When w-GaN:Lu with Lu at 16.7% of cation sites ((0001) film at -3% biaxial strain, one quasi-random Ga40Lu8N48 cell, uniform polarization reversal through the layered hexagonal structure) is calculated with r2SCAN+rVV10, the volume per cation site (at the transition state) is 25.23 Å³, the c/a ratio (at the transition state) is 1.834 and the calculated band gap (at the transition state) is 1.7 eV.
When antisite As on the Ga sublattice (As(Ga)) in zinc-blende GaAs (charge +1, spin 1/2, about Td symmetry, nucleus: Ga with 4 As at 2.45 to 2.46 Å, 4.7 Å from the atom with the most spin, mean of 6 alike) is calculated with r2SCAN on HSE06 geometries (remark: the isotropic part lacks core polarization; in a test radical the isotropic part was over 25% off the all-electron value), the isotropic ⁶⁹Ga hyperfine coupling a is 1.88 MHz and the axial ⁶⁹Ga hyperfine coupling b (A∥ = a + 2b) is 0.09 MHz.
When a vacant O site (Va(O)) in m-HfO₂ (charge -1, spin 1/2, on the O site with 4 Hf at a mean 2.20 Å, about C1 symmetry, nucleus: Hf with 6 O at 2.09 to 2.21 Å, 3.26 Å from the atom with the most spin) is calculated with r2SCAN on HSE06 geometries (remark: hardly checked against measurements for such a metal; the orbital term is left out, and may be large; the isotropic part lacks core polarization), the isotropic ¹⁷⁷Hf hyperfine coupling a is -20.7 MHz and the axial ¹⁷⁷Hf hyperfine coupling b (A∥ = a + 2b) is 6.71 MHz.
When a vacant Al site (Va(Al)) in Al₃Zr (I4/mmm) (D023 structure) is calculated with RPBE + transition-state theory with r2SCAN vibrations (remark: the same calculation in r2SCAN missed its lab check on diffusion in compounds), the log10 of the defect's own diffusion coefficient in cm²/s at 300 °C (along c) is -10.7.
When the reaction CH* → C* + H* on Si-terminated MnP-type RhSi(011) (axes b < a < c) is calculated with rev-vdW-DF2 (remark: this method missed its lab check), the activation barrier from the adsorbed reactant is 1.45 eV.
When the reaction Zn(NH3)* + 2 F* → Zn vacancy + ZnF2(NH3)(g) at a top Zn atom (originally bonded to 4 F and 1 O) on fluorinated wurtzite ZnO(10-10), with 11.9 F per nm² (1.34 nm² cell) is calculated with RPBE//r2SCAN+rVV10 (remark: not checked against measurements; the surface is metastable, as it has a lower form), the desorption energy of the etch product is 1.16 eV.
We ran LAK on r2SCAN geometries on an In atom (neighbours O at 2.07, 2.08, 2.12, 2.17 and 2.22 Å; nearest metal Ga at 2.84 Å; 5.06 Å from the defect) at an O vacancy (charge +1; the missing O was bonded to 1 In and 2 Ga; nearest metals In at 1.7 Å, Ga at 1.8 Å, Ga at 2.3 Å, Ga at 3.2 Å and Ga at 3.6 Å) in InGaZnO₄ (amorphous, low density, 4.75 g/cm³) (remark: not checked against measurements; a learned potential made the glass; the isotropic part lacks core polarization; this form is never the stable one in HSE06) and found that its isotropic ¹¹⁵In hyperfine coupling is 260 MHz, its principal ¹¹⁵In hyperfine value (smallest in size) is 253 MHz, its principal ¹¹⁵In hyperfine value (middle in size) is 254 MHz and its principal ¹¹⁵In hyperfine value (largest in size) is 273 MHz.
We ran ωB97X-D3(BJ) on gaseous AuMe3(PMe3) (name: trimethyl(trimethylphosphine)gold) and found that its Hirshfeld charge on the Au atom is 0.38 e, its least positive Hirshfeld charge on one methyl ligand is -0.25 e, its most positive Hirshfeld charge on one methyl ligand is -0.18 e and its Hirshfeld charge on the trimethylphosphine ligand is 0.30 e.
When zinc blende Zn0.67Mg0.33O with uncompensated vacancies on 2.08% of the O sites (stress-free, one quasi-random Zn32Mg16O47 cell) is calculated with HSE06 on r2SCAN+rVV10 geometries (remark: this method missed its lab check), the calculated band gap (counting any defect levels) is 2.9 eV.
When solid C3H9B (SMILES CB(C)C) (molecular crystal, space group C2/c, 4 formula units per primitive cell) is calculated with PBE0-D4//rev-vdW-DF2 (remark: the same calculation in rev-vdW-DF2 missed its lab check on differences between like compounds; the volume may be wrong, to judge by measurements), the static sublimation energy (no vibrations) is 31.2 kJ/mol, the sublimation enthalpy at 298 K is 25.9 kJ/mol and the D4 dispersion part of the static sublimation energy is 35.6 kJ/mol.
When an O atom (bonded to 3 In and 1 Zn; 2.91 Å from the defect) at interstitial H (charge -1; as a hydroxyl; nearest metals Zn at 2.4 Å, Ga at 2.5 Å, In at 2.7 Å, In at 2.7 Å and In at 2.7 Å) in amorphous multicomponent oxide with In, Ga and Zn cations in a mole ratio of 2:1:3 is calculated with r2SCAN (remark: such values missed their lab check; a learned potential made the glass; metals trap two of the electrons, and in HSE06 such forms are almost never as stable as charge +1; includes a lasting rearrangement of the glass), the quadrupole coupling C_Q of ¹⁷O is 2.88 MHz and the field-gradient asymmetry η is 0.07.
When an isolated neutral Zn–In atom pair (lowest electronic state found, spin-unrestricted) is calculated with scalar-relativistic ωB97M-V (remark: unlike r2SCAN's), the net number of unpaired spins (1.5 Å apart) is 1.
When the reaction Ru(cymene)* + O* → Ru(cyclo[C(CH(CH3)2)CHCHC(CH2)CHCH])* + OH* on Ru(0001) (cymene: p-cymene) is calculated with r2SCAN+rVV10//rev-vdW-DF2 (remark: the same calculation in rev-vdW-DF2 missed its lab check; no saddle, and the path may rise further), the energy of the proposed path's top above the separately adsorbed reactants is 1.60 eV.
We ran HSE06 on Zn replacing Ga (Zn(Ga)) in ordered Ga₀.₁₂₅Al₀.₈₇₅N (Cm) (an ordered alloy) (remark: a lower state may be missing; not checked against measurements) and found that its emission width at 300 K (electron capture at charge 0) is 0.53 eV.
We ran transition-state theory on r2SCAN+rVV10 on the reaction N-H* + Ru(PhEt)(Et-chd) → N-Ru(PhEt)(Et-chd·H)* (Ru(PhEt)(Et-chd) = (1-ethyl-1,4-cyclohexadiene)(ethylbenzene)ruthenium) on AlN(0001) fully covered by NH₂ and NH₃ in a 3:1 ratio, one per top Al site (1.00 nm² cell, gas at 10 Pa) (remark: this method missed its lab check on sticking probabilities; a lower path may exist; crowded by its periodic images; the polar slab has an unscreened field; with estimated vibrations) and found that its log10 of the prefactor of the reaction from the adsorbed state in s⁻¹ (250 °C) is 10.5 and its log10 of the rate constant of the reaction from the adsorbed state in s⁻¹ (250 °C) is -15.8.
We ran PBE0-D3(BJ)//ωB97X-D3(BJ) on the reactant-complex minimum on the gas-phase potential energy surface for Si(OCH₃)₃(CH₂CH₂CH₃) + SiH(OSiH₃)₃ → SiH(OCH₃)₂(CH₂CH₂CH₃) + Si(OCH₃)(OSiH₃)₃ (singlet; second reactant: a molecular model of a hydride; surface modeled: silica) (remark: not checked against measurements) and found that its enthalpy at 298 K relative to the separated reactants is -31.9 kJ/mol.